Simulation summary

With HSE06 on r2SCAN+rVV10 geometries, we obtain for GaN (wurtzite), La content 8.33% of cation sites ((0001) thin film, -1% epitaxial strain, one Ga44La4N48 SQS supercell, lowest unconstrained path found for ferroelectric switching of 48 f.u.) a calculated band gap (at the transition state) of 2.8 eV. With ωB97M-V//ωB97X-D3(BJ), we obtain for the gas-phase ion-pair formation e⁻ + CO2 → CO⁺ + O⁻ + e⁻ (remark: not checked against measurements) a thermochemical threshold energy at 0 K of 18.18 eV. With r2SCAN on r2SCAN+rVV10 cells, we obtain for LaAlO3, amorphous phase (remark: a learned potential made the glass) a calculated gap with tail states of 4.15 eV. With HSE06-D3(BJ)//r2SCAN+rVV10, we obtain for the reaction SiHCl3(g) → SiHCl2* + Cl* (dissociative adsorption) at two neighbouring top atoms (bare C and bare C) on otherwise H-covered 4H-SiC(000-1) (0.98 nm² cell) (remark: not checked against measurements) an adsorption energy before reaction (negative if bound) of -0.57 eV and a reaction energy (from the separated reactants to the product) of -3.25 eV. With transition-state theory on ωB97M-V//PBE0-D3(BJ), we obtain for the gas-phase reaction MoOF4 + SiH4 → Mo(O)HF3 + SiH3F (remark: not checked against measurements) a log10 of the rate per molecule in s⁻¹ under 100 Pa of the co-reactant (200 °C) of -7.5, a log10 of the rate per molecule in s⁻¹ under 100 Pa of the co-reactant (300 °C) of -5.6 and a log10 of the rate per molecule in s⁻¹ under 100 Pa of the co-reactant (400 °C) of -4.3. Calculations on an ordered monolayer of the thiol C6H5F9S (R-SH → RS* + ½ H2, R = 1H,1H,2H,2H-perfluorohexyl) on (110) face of bare molybdenum (grafting density 3.58 molecules/nm², 1 per simulation cell) with rev-vdW-DF2 (remark: this kind of calculation missed its lab check; such tilts were far too large) yield a tilt of the tails from the surface normal of 33 degrees. With RPBE, we obtain for Si on Ir's site in fcc Ir (space group Fm-3m) (remark: the same calculation in PBEsol missed its lab check) a relaxation volume of -1.7 Å³, a slope of the formation energy with tensile biaxial strain in the (111) plane of 54 meV/% and a slope of the formation energy with tensile strain under uniaxial stress along [100] of 16 meV/%. Calculations on the gas-phase reaction CrO2F⁻ → CrO2⁻ + F with ωB97M-V//ωB97X-D3(BJ) (remark: not checked against measurements; the double hybrid and the other functionals disagree) yield a dissociation energy at 0 K of 5.58 eV. With transition-state theory on r2SCAN-D4//PBE0-D3(BJ), we obtain for the gas-phase reaction ZrCl3(NEtMe) → ZrHCl3 + MeN=CHMe (remark: not checked against measurements; the saddle lies below the separated products) a log10 of the high-pressure rate constant in s⁻¹ (200 °C) of -5.7, a log10 of the high-pressure rate constant in s⁻¹ (300 °C) of -2.1 and a log10 of the high-pressure rate constant in s⁻¹ (400 °C) of 0.2. Calculations on a free-standing (001) slab of polar orthorhombic (Pca21) Hf0.5Zr0.5O2 with 4 cation layers (polar axis: c, ordering: alternate Hf/Zr planes, supercell: 1×2, O²⁻ transferred from negative to positive face: 1 per 53 Å²) with LDA on r2SCAN+rVV10 geometries (remark: not checked against measurements; it may have no barrier to the lower form; only metastable) yield a surface energy (mean of both faces) of 2.1 J/m2, an energy relative to the bulk monoclinic (P21/c) phase of 917.8 meV per cation and a vacuum level at the polarization's positive face minus that at its negative face of 0.65 eV. With rev-vdW-DF2, we obtain for the reaction CH3CH2CH2* → CH3CH2CH* + H* on Si-terminated PtSi(011) (axes b < a < c) (remark: the barrier may be too low, as DFT didn't follow the whole path) a C-H distance in the transition state (breaking bond) of 1.87 Å, a magnitude of the transition state's imaginary frequency (rigid slab) of 580 cm-1, a net Bader charge on the adsorbate in the transition state of -0.61 e and a zero-point correction to the forward barrier of -0.15 eV. With HSE06 hybrid DFT, we obtain for C at an interstitial site in zincblende ZnSe (space group F-43m, No. 216) (remark: a lower state may be missing; this method missed its lab check on levels) an emission width at 300 K (electron capture at charge +1) of 0.42 eV. Calculations on an isolated pair of neutral He and Zn atoms (lowest electronic state found, positive if the Zn end is positive) with scalar-relativistic r2SCAN yield a dipole moment (0.05 Å apart) of -0.17 D, a dipole moment (0.07 Å apart) of -0.22 D, a dipole moment (0.1 Å apart) of -0.21 D, a dipole moment (0.125 Å apart) of -0.17 D, a dipole moment (0.15 Å apart) of -0.14 D and a dipole moment (0.2 Å apart) of -0.13 D. Calculations on gaseous CuF (name: copper monofluoride) with CCSD(T)//ωB97X-D3(BJ) (remark: not checked against measurements) yield an adiabatic ionization energy of 10.54 eV, a vertical electron affinity of 1.23 eV, an adiabatic electron affinity of 1.22 eV and an anion vertical detachment energy of 1.36 eV. Calculations on a pair made of the N vacancy and a Ge dopant on an Al site in wurtzite AlN (charge +2, atom: Al with 3 N at 1.83 to 1.85 Å, 2.1 Å from the defect) with r2SCAN meta-GGA yield a Bader charge of Al (ground state) of 2.28 e and a change in the Bader charge of Al (from the perfect crystal) of -0.13 e. Calculations on the reaction SiH2(CH3)2* → SiH2CH3* + CH3* on Co(0001) with harmonic transition-state theory on rev-vdW-DF2 (remark: this method missed its lab check on barriers; the path may rise further; it probably has a faster way to split; only an estimate, as no saddle converged; further bonds break past the saddle) yield a log10 of the forward rate constant in s⁻¹ (200 °C) of 11.5, a log10 of the forward rate constant in s⁻¹ (300 °C) of 11.6, a log10 of the forward rate constant in s⁻¹ (400 °C) of 11.7, a log10 of the backward rate constant in s⁻¹ (300 °C, per site at unit coverages) of -1.1 and a log10 of the reaction probability per collision from the gas (300 °C) of -1.1. With LAK on r2SCAN geometries, we obtain for an O atom (of a hydroxyl; neighbours Ga at 1.91 Å (which has 5 O), Ga at 1.95 Å (5 O); H at 0.978 Å; 0.98 Å from the defect) at interstitial H (charge +1; as a hydroxyl; nearest metals Ga at 2.4 Å, In at 2.5 Å, Ga at 2.5 Å, In at 2.6 Å and In at 3.3 Å) in amorphous indium-gallium oxide (3:1 In:Ga) (remark: such values missed their lab check; a learned potential made the glass; the sign means little, as η is near 1) a quadrupole coupling C_Q of ¹⁷O of 6.49 MHz and a field-gradient asymmetry η of 0.91. With rev-vdW-DF2//r2SCAN+rVV10, we obtain for the etch step *NbO + *F → NbOF(g) (the Nb is an adatom, and takes F from the terrace) on Nb(110) + 3.3 F nm⁻² (terrace) (A = 1.23 nm² per surface cell) (remark: not checked against measurements; the open-shell product is less sure) a desorption energy of the gaseous product of 4.80 eV and a desorption energy of the gaseous product (from its lowest adsorbed form found) of 5.22 eV. Calculations on the reaction CFBr2I(g) → CFBrI(g) + Br(g) with PBE0-D3(BJ)//ωB97X-D3(BJ) (remark: not checked against measurements) yield a bond dissociation energy at 0 K of 2.40 eV. With r2SCAN+rVV10, we obtain for fluorinated bixbyite In2O3(111), with 3.4 bridging F per nm², after replacing 3.4 O per nm² by 2 F each (A = 1.78 nm² per surface cell) (remark: a rebuilt layer, which a real surface needn't reach) a mean Bader charge before the modification (surface In bonded to 2 F of the added atoms) of 1.96 e, a mean Bader charge after the modification (surface In bonded to 2 F of the added atoms) of 2.05 e, a mean length of the intact back bonds to F, O before the modification (surface In bonded to 2 F of the added atoms) of 2.189 Å and a mean length of the intact back bonds to F, O after the modification (surface In bonded to 2 F of the added atoms) of 2.179 Å. With CCSD(T)//ωB97X-D3(BJ), we obtain for Co(CO)2⁺ formation from gas-phase CoI(CO)2 (e⁻ + CoI(CO)2 → Co(CO)2⁺ + I + 2e⁻) (remark: not checked against measurements) a thermochemical threshold energy at 0 K of 9.65 eV. With PBEsol + dilute-defect thermodynamics with r2SCAN vibrations, we obtain for Ru vacancy in RuAl (space group Pm-3m) (remark: the same calculation in r2SCAN missed its lab check on diffusion in compounds; uses lower magnetic states in which it wasn't relaxed) a log10 of the equilibrium concentration per lattice site at 400 °C (stoichiometric crystal) of -11.2, a log10 of the equilibrium concentration per lattice site at 400 °C (0.2 at.% excess Al) of -8.5 and a log10 of the equilibrium concentration per lattice site at 400 °C (0.2 at.% excess Ru) of -13.9. Calculations on the reaction CBr4(g) → CBr3* + Br* (dissociative adsorption; CBr3 goes to the As atom and Br to the Ga atom) at the two atoms of one dimer (bare Ga and bare As) on GaAs (001) (clean, c(4x4) alpha phase) (for the centre dimer of a block in a cell of 1.28 nm²) with r2SCAN+rVV10 (remark: this method missed its lab check on barriers) yield an activation barrier (from the adsorbed state) of 0.30 eV, a transition-state energy (relative to the separated reactants) of -0.53 eV, a reverse barrier of 1.57 eV and an overall barrier (largest rise from any state to a later one) of 0.30 eV. With r2SCAN+rVV10, we obtain for TiBr4 on clean C54-TiSi2(001) (undissociated, 0.64 molecules/nm²) (remark: partly dissociated, with a bond stretched by over 18%; the thin slab distorts; the surface is metastable, as it has a lower form) a deformation energy of the surface of 0.49 eV, a deformation energy of the adsorbate of 4.21 eV, an interaction energy of the deformed adsorbate and surface of -9.50 eV, a nonlocal dispersion term of the adsorption energy of -0.70 eV, a zero-point energy change on adsorption of 0.00 eV and a highest harmonic wavenumber of the adsorbate of 432 cm-1. With CCSD(T)//ωB97X-D3(BJ), we obtain for the gas-phase dissociative ionization e⁻ + ZnMeF → ZnF⁺ + CH3 + 2 e⁻ (remark: not checked against measurements) a thermochemical threshold energy at 0 K of 12.68 eV. Calculations on Ti (hcp) bicrystal with a (11-22) symmetric tilt boundary, rotation axis [1-100] with DFT (PBEsol) (remark: the same calculation in r2SCAN missed its lab check; may depend on the cell's size; the boundary is a wide layer; sensitive to the k-points) yield a grain boundary energy of 0.137 J/m². With HSE06 hybrid DFT, we obtain for a pair made of a monovacancy and Al at a substitutional site in c-Si (charge 0, spin 1/2, about C2h symmetry, nucleus: Al with 6 Si at 2.75 to 2.80 Å, part of the defect, 2.75 Å from the atom with the most spin) (remark: sensitive to the k-mesh; the isotropic part lacks core polarization) a principal ²⁷Al hyperfine value (smallest in size) of -79.4 MHz, a principal ²⁷Al hyperfine value (middle in size) of -81.0 MHz and a principal ²⁷Al hyperfine value (largest in size) of -83.7 MHz. With r2SCAN meta-GGA, we obtain for an O atom (bonded to 2 Si at 1.59 to 1.61 Å with an angle of 144°; 4.7 Å into the amorphous SiO2 from the electrode's outer plane) in a stack of TaN(001)/a-SiO2/TaN(001) stack with 4.0 extra O atoms per nm² (remark: one small model of the interface) a Bader charge of O (ground state) of -1.68 e and a gain of electrons on the atom with a core hole (in the bands within about 1 eV of the Fermi level) of 0.00. Calculations on one Ar atom in OSG network (SiCOH) of composition Si27C18O45H54 with 1.5 silicon atoms per CH3 group (static, min.-energy site, 1 cell, d(center–nearest atom) = 2.9 Å in pristine glass, min. contact d(Ar···H) = 3.01 Å) with r2SCAN+rVV10 (remark: the glass is a bond-switching model) yield a harmonic wavenumber of the guest with the glass held still (highest mode) of 40 cm-1 and a harmonic wavenumber of the guest with the glass held still (2nd highest mode) of 30 cm-1. Calculations on an O atom (neighbours Ga at 2.03 Å (which has 5 O), In at 2.03 Å (4 O), In at 2.14 Å (5 O), In at 2.39 Å (7 O); 2.75 Å from the defect) at an O vacancy (charge +2; the missing O was bonded to 3 In and 1 Zn; nearest metals In at 2.4 Å, Zn at 2.5 Å, In at 2.6 Å, In at 2.6 Å and In at 3.4 Å) in amorphous mixed oxide of indium, gallium and zinc in the atomic proportions 2:1:1 with r2SCAN with a full core hole (remark: such values missed their lab check; a learned potential made the glass) yield a shift of the onset of the O K-edge absorption (relative to the same atom without the defect) of -0.10 eV and a shift of the centroid of the O K-edge absorption (relative to the same atom without the defect) of -0.16 eV. With ωB97M-V//ωB97X-D3(BJ), we obtain for the gas-phase dissociation PGMEA⁻ (in loosely held pieces) → CH3CHOC(O)CH3⁻ + CH2OMe (parent molecule: 1-methoxy-2-propyl acetate) (remark: not checked against measurements; the ion is at best metastable) a dissociation energy at 0 K of 2.96 eV. Calculations on gaseous Hf(NMe2)3(OMe) (name: tris(dimethylamido)(methoxo)hafnium) with ωB97X-D3(BJ) yield a Hirshfeld charge on the Hf atom of 0.73 e, a Hirshfeld charge on each dimethylamido ligand of -0.16 e and a Hirshfeld charge on the methoxo ligand of -0.24 e.